Calculated properties

| Formula | Case | Method | Remark | Result |
|---|---|---|---|---|
| amorphous InGaZnO4 (cooled at 3 K/ps) | In atom (neighbours O at 2.06, 2.06, 2.15, 2.20 and 2.26 Å; nearest metal Ga at 3.17 Å; 2.33 Å from the defect) at an O vacancy (charge +2; the missing O was bonded to 3 In; nearest metals In at 1.9 Å, In at 2.3 Å, In at 2.3 Å, Ga at 3.0 Å and Ga at 3.5 Å) | LAK on r²SCAN geometries | such values missed their lab check, which had only other elements; a learned potential made the glass | ¹¹⁵In C_Q 210 MHz; EFG asymmetry parameter η 0.79 |
| a-In–Ga–Zn–O with cation ratio In:Ga:Zn = 3:1:2 | In atom (bonded to 6 O at 2.11 to 2.29 Å), pristine structure from quench run 6 | r²SCAN with semicore states | such values missed their lab check, which had only other elements; a learned potential made the glass | ¹¹⁵In C_Q -191 MHz |
| amorphous In-Ga-O with In:Ga = 3:1 | In atom (neighbours O at 2.09, 2.13, 2.16, 2.17 and 2.35 Å; H at 1.90 Å; nearest metal In at 3.05 Å; 1.9 Å from the defect) at interstitial H (charge -1; as H on metal; nearest metals In at 1.9 Å, In at 2.0 Å, In at 3.2 Å, In at 3.4 Å and In at 3.5 Å) | HSE06 on r²SCAN geometries | such values missed their lab check, which had only other elements; a learned potential made the glass; usually not the lowest form at this charge | ¹¹⁵In C_Q 114 MHz; EFG asymmetry parameter η 0.83 |
| amorphous In-Ga-O with In:Ga = 1:1 | In atom (bonded to 5 O; 2.78 Å from the defect) at interstitial H (charge +1; as a hydroxyl; nearest metals In at 2.7 Å, In at 2.7 Å, Ga at 2.8 Å, In at 2.8 Å and In at 2.9 Å) | DFT (r2SCAN) | such values missed their lab check, which had only other elements; a learned potential made the glass; includes a lasting rearrangement of the glass | ¹¹⁵In C_Q 201 MHz; EFG asymmetry parameter η 0.51 |
| a-In–Ga–Zn–O with cation ratio In:Ga:Zn = 4:1:1 | In atom (bonded to 5 O; to 6 O without the defect; 3.93 Å from the defect) at interstitial H (charge +1; as a hydroxyl; nearest metals Zn at 2.3 Å, In at 2.6 Å, Ga at 2.7 Å, In at 2.7 Å and In at 2.9 Å) | HSE06 on r²SCAN geometries | such values missed their lab check, which had only other elements; a learned potential made the glass; includes a lasting rearrangement of the glass; the sign means little, as η is near 1 | ¹¹⁵In C_Q 76 MHz |
| non-crystalline In$_{2}$O$_{3}$ | In atom (bonded to 6 O at 2.06 to 2.57 Å), pristine structure from quench run 3 | DFT (r2SCAN) | such values missed their lab check, which had only other elements; a learned potential made the glass | ¹¹⁵In C_Q -280 MHz; EFG asymmetry parameter η 0.55 |
| amorphous In-Zn oxide (In:Zn = 2:1) | In atom (bonded to 6 O; 3.78 Å from the defect) at an O vacancy holding two H (charge +2; as one H on metal and a hydroxyl; the missing O was bonded to 2 In and 2 Zn; nearest metals In at 2.0 Å, Zn at 2.1 Å, In at 2.7 Å, Zn at 3.3 Å and Zn at 3.4 Å) | HSE06 on r²SCAN geometries | such values missed their lab check, which had only other elements; a learned potential made the glass | ¹¹⁵In C_Q -183 MHz |
| amorphous In-Zn-O with In:Zn = 1:1 | In atom (bonded to 6 O; 3.40 Å from the defect) at an O vacancy (charge 0; the missing O was bonded to 1 In and 3 Zn; nearest metals In at 1.5 Å, Zn at 1.7 Å, Zn at 2.4 Å, Zn at 2.4 Å and In at 3.4 Å) | HSE06 on r²SCAN geometries | such values missed their lab check, which had only other elements; a learned potential made the glass | ¹¹⁵In C_Q 255 MHz |